DFT results

With DFT (r2SCAN), we obtain for HgCd5O6 [#12] an imaginary part of the interband dielectric function at 0.5 eV of 0.33, an imaginary part of the interband dielectric function at 0.75 eV of 0.07, an imaginary part of the interband dielectric function at 1 eV of 0.07, an imaginary part of the interband dielectric function at 1.25 eV of 0.09, an imaginary part of the interband dielectric function at 1.5 eV of 0.80 and an imaginary part of the interband dielectric function at 2 eV of 2.5.

Calculations on LiEuSiO4 [#14] with DFT (r2SCAN) yield a principal EFG component V_zz at the Li site of -0.184 ×10²¹ V/m², an asymmetry parameter η of the Li EFG tensor of 0.12, a magnitude of the Li quadrupole coupling constant of 0.178 MHz, a Li NQR frequency ν_NQR (highest line) of 0.089 MHz, a principal EFG component V_zz at the Si site of 2.05 ×10²¹ V/m² and an asymmetry parameter η of the Si EFG tensor of 0.39.

Calculations on LaAlSi [#119] with DFT (r2SCAN) yield a formation energy per atom of -0.71 eV/atom.

With DFT (r2SCAN), we obtain for Ni3RhSe6 [#146] a plasma frequency of 1.19 eV, a root-mean-square Fermi velocity of 1.89 ×10⁵ m/s, a bulk resistivity × electron mean free path of 75.6 ×10⁻¹⁶ Ω m², a lowest Drude plasma frequency of 1.13 eV, a ħω_p (max) of 1.29 eV and a ρ × λ (best axis) of 70.9 ×10⁻¹⁶ Ω m².

Calculations on Sr2Zn3Ge [#69] with DFT (r2SCAN) yield a formation energy per atom of -0.41 eV/atom.

Calculations on SrYb(CN2)Cl2 [#8] with DFT (r2SCAN) yield a principal EFG component V_zz at the C site of -4.16 ×10²¹ V/m² and an asymmetry parameter η of the C EFG tensor of 0.04.

With r²SCAN+rVV10, we obtain for Hg3Tl4S2 [#12] an unscreened Drude plasma energy of 1.57 eV, a smallest principal value of unscreened ħω_p of 1.39 eV, an energy of the lowest plasmon mode of 10.98 eV, an onset of interband transitions of 0.69 eV, a fraction of incident sunlight absorbed by an opaque specimen of 55 % and a VLT (10 nm film) of 24 %.

With DFT (r2SCAN), we obtain for Rb3CaF6 [#2] an effective mass of electrons of 13.00 m_e.

Calculations on BiCrTeO6 [#163] with r²SCAN+U yield a magnitude of the Cr quadrupole coupling constant of 3.16 MHz, a Cr NQR frequency ν_NQR (highest line) of 1.58 MHz, a principal EFG component V_zz at the Te site of 3.82 ×10²¹ V/m², an asymmetry parameter η of the Te EFG tensor of 0.03, a principal EFG component V_zz at the O site of 9.89 ×10²¹ V/m² and an asymmetry parameter η of the O EFG tensor of 0.86.

With r²SCAN+rVV10, we obtain for CsK2Sr2Cl7 [#12] a formation energy per atom of -2.54 eV/atom.

With r²SCAN+rVV10, we obtain for LaPTe [Pnma] a hole effective mass along the b axis of 0.96 m_e, a hole effective mass along c of 2.4 m_e and an effective mass of holes in the a direction of 2.7 m_e.

With DFT (r2SCAN), we obtain for MnPt5Cu2 [I4/mmm] a magnetization of 0.56 T and a spin polarization at the Fermi level of -7 %.

Calculations on BaUI6 [Cc] with r²SCAN+rVV10 yield a number of 5p electrons per barium atom in filled states of 6.0, a barium 5p band centre (filled states only, valence band top at zero) of -13.05 eV, a number of 6d electrons per uranium atom in filled states of 2.4, a number of 5f electrons per uranium atom in filled states of 2.9, a uranium 5f band centre (filled states only, valence band top at zero) of -0.58 eV and a number of 5p electrons per iodine atom in filled states of 5.3.

With hybrid DFT (HSE06), we obtain for C16H20BrN [P21] a calculated band gap of 4.47 eV.

Calculations on Fe2RhIr6 [P-1] with DFT (r2SCAN) yield a magnetic moment per atom of 0.00 μB per atom.

Calculations on BaZnH4 [I41/amd] with DFT (r2SCAN) yield a magnitude of the Zn quadrupole coupling constant of 5.53 MHz, a Zn NQR frequency ν_NQR (highest line) of 1.66 MHz, a principal EFG component V_zz at the H site of 0.80 ×10²¹ V/m², an asymmetry parameter η of the H EFG tensor of 0.09, a magnitude of the H quadrupole coupling constant of 0.055 MHz and a H NQR frequency ν_NQR (highest line) of 0.043 MHz.

With DFT (r2SCAN), we obtain for Ba8Cu2Ag [#12] a Ba–Cu nearest-neighbor distance of 3.17 Å and a Ba–Ag nearest-neighbor distance of 3.19 Å.

With DFT (r2SCAN), we obtain for SrGaF5 [#19] a cell volume per atom of 13.1 Å³ per atom.

Calculations on Fr2NaCrH6 [#164] with hybrid DFT (HSE06) yield a calculated band gap of 4.72 eV.

With DFT (r2SCAN), we obtain for LaAu6Al [P4/mmm] a spectral width of the hyperbolic regime of 0.00 eV and a mean imaginary part of the interband dielectric function from 800 to 2500 nm of 43.

With DFT (r2SCAN), we obtain for Sc2Ni2Ga [#65] an imaginary part of the interband dielectric function at 0.5 eV of 59, an imaginary part of the interband dielectric function at 0.75 eV of 43, an imaginary part of the interband dielectric function at 1 eV of 28, an imaginary part of the interband dielectric function at 1.25 eV of 24, an imaginary part of the interband dielectric function at 1.5 eV of 27 and an imaginary part of the interband dielectric function at 2 eV of 16.

Calculations on WCoNiRu [#47] with DFT (r2SCAN) yield an unscreened Drude plasma energy of 3.99 eV, a smallest principal value of unscreened ħω_p of 3.64 eV, an energy of the lowest plasmon mode of 16.91 eV, a localized surface plasmon resonance quality factor −ε_1/ε_2 at 633 nm of 0.08, a fraction of incident sunlight absorbed by an opaque specimen of 33 % and a VLT (10 nm film) of 10 %.

With r²SCAN + spin-orbit coupling, we obtain for K3SbS4 [Cmc21] a valence-band spin splitting of 0.00 meV, a valence-band spin-splitting coefficient α of 0.06 eV Å and an energy separation of the spin-split conduction bands of 0.00 meV.

With DFT (r2SCAN), we obtain for SrMg2Zn3 [Cmcm] a principal EFG component V_zz at the Sr site of 0.09 ×10²¹ V/m², an asymmetry parameter η of the Sr EFG tensor of 0.14, a magnitude of the Sr quadrupole coupling constant of 0.649 MHz, a Sr NQR frequency ν_NQR (highest line) of 0.108 MHz, a principal EFG component V_zz at the Mg site of 0.32 ×10²¹ V/m² and an asymmetry parameter η of the Mg EFG tensor of 0.70.